the gas-phase dissociative ionization e⁻ + CoCl(OH) → Co(OH)⁺ + Cl + 2 e⁻ was studied in B2GP-PLYP-D3(BJ)//ωB97X-D3(BJ) (remark: not checked against measurements), where its thermochemical threshold energy at 0 K equals 12.44 eV.
Within HSEsol, the N(O)–N(O) pair in ZnO (minimum-energy configuration at every charge state) (remark: not checked against measurements) is found to have a lowest principal value of the elastic dipole (positive if it expands the crystal) (charge +2, Fermi level at the valence band top) of 10.3 eV, a middle principal value of the elastic dipole (positive if it expands the crystal) (charge +2, Fermi level at the valence band top) of 12.8 eV and a highest principal value of the elastic dipole (positive if it expands the crystal) (charge +2, Fermi level at the valence band top) of 14.0 eV.